DFT results

| compound | system | theory | remark | result |
|---|---|---|---|---|
| clean Mo(110) surface | C atom (in C5H5Ru; bonded to H, 2 C and Ru; one of 5 alike) of the adsorbed product of the step RuCp2 → Ru(C5H5)* + C5H5*, coverage 0.89 per nm² | PBEsol ΔSCF on r²SCAN+rVV10 geometries | its lab check passed, but had no case like this; the product may have lower forms | core-level C 1s binding energy (from the Fermi level, calibrated to one measured line) 284.52 eV |
| bare amorphous InGaZnO4 | C atom (bonded to 2 H, O and C; C-O 1.41 Å, C-C 1.51 Å; one of 3 alike) of intact adsorbed Si(OEt)4, coverage 0.86 per nm² | r²SCAN ΔSCF on r²SCAN+rVV10 geometries | its lab check passed, but had no case like this; one small patch, and a learned potential made the glass; at best metastable, as a reacted form is lower | core-level C 1s binding energy (from the vacuum level of the adsorbate-free surface, calibrated to one measured line) 291.96 eV |
| clean Cu(111) surface | C atom (in CO; bonded to O, and to 3 Cu of the surface) of reacted COS (split into CO (on Cu) and S (on Cu)), coverage 1.14 per nm² | PBEsol ΔSCF on r²SCAN+rVV10 geometries | its lab check passed, but had no case like this; other products may be lower | core-level C 1s binding energy (from the Fermi level, calibrated to one measured line) 285.80 eV |
| clean W(110) surface | C atom (in C4F3; bonded to F and C, and to 2 W of the surface) of reacted hexafluorobutadiene (split into 3 × F (on W) and C4F3 (on W)), coverage 0.88 per nm² | r²SCAN ΔSCF on r²SCAN+rVV10 geometries | its lab check passed, but had no case like this; other products may be lower | core-level C 1s binding energy (from the Fermi level, calibrated to one measured line) 285.29 eV |
| hydroxylated m-ZrO2(-111) at a bridging OH coverage of 4.5 nm⁻² | C atom (in C6H6N; bonded to N and 2 C) of the adsorbed product of the step OH* + aniline → NHPh* + H2O, coverage 0.75 per nm² | r²SCAN ΔSCF on r²SCAN+rVV10 geometries | its lab check passed, but had no case like this; the product may have lower forms | core-level C 1s binding energy (from the vacuum level of the adsorbate-free surface, calibrated to one measured line) 289.99 eV |
| bare NiAl(110) | C atom (bonded to 2 H and 2 C; one of 2 alike) of intact adsorbed BuSH, coverage 1.08 per nm² | PBEsol ΔSCF on r²SCAN+rVV10 geometries | its lab check passed, but had no case like this; the hole is probably overscreened in this small cell | core-level C 1s binding energy (from the Fermi level, calibrated to one measured line) 285.13 eV |
| OH-terminated amorphous SiO2 (4.1 OH nm⁻²) | C atom (in C7H9O2Si; bonded to H and 2 C; one of 5 alike) of the adsorbed product of the step O-SiPh(OMe)2* + H2O → O-SiPh(OH)(OMe)* + MeOH (earlier: SiPh(OMe)3 binds at O-H and loses OMe as MeOH), coverage 0.69 per nm² | r²SCAN ΔSCF on r²SCAN+rVV10 geometries | its lab check passed, but had no case like this; one small patch, and a learned potential made the glass; the surface is metastable, as it has a lower form; the product may have lower forms | core-level C 1s binding energy (from the vacuum level of the adsorbate-free surface, calibrated to one measured line) 289.79 eV |
| bare, unpassivated (-111) surface of the monoclinic polymorph of HfO2 | C atom (bonded to 3 H and C; one of 4 alike) of intact adsorbed Hf(NEtMe)4, coverage 0.76 per nm² | r²SCAN ΔSCF on r²SCAN+rVV10 geometries | its lab check passed, but had no case like this | core-level C 1s binding energy (from the vacuum level of the adsorbate-free surface, calibrated to one measured line) 289.90 eV |